Computed values

| Formula | Space group | System | Method | Result |
|---|---|---|---|---|
| ZnSnAsSb | I2_12_12_1 | In-on-Sn substitution (InSn), 1 in 8 | PET-OMat-S+D3(BJ) (machine-learned potential) | substitution energy 0.07 eV |
| NiRh2S4 | I4_1/amd | As-on-S substitution (AsS), 1 in 16 | r²SCAN | lattice constant a 6.845 Å; lattice constant c 9.690 Å; mean distance from the doped site to its 4 nearest neighbours 2.375 Å; change in volume per atom 0.530 % |
| Y2CSe | P63/mmc | As substituting for C, 1 in 8 | PET-MAD-S 1.6+D3(BJ) (machine-learned potential) | substitution energy -1.78 eV |
| Sn2SiGeO8 | I-4m2 | - | rigid-ion Morse (force field) | elastic constant C44 61.49 GPa; Poisson's ratio (Hill average) 0.340; longitudinal speed of sound in a polycrystal 7.310 km/s; transverse speed of sound in a polycrystal 3.598 km/s; elastic Debye temperature 537.3 K |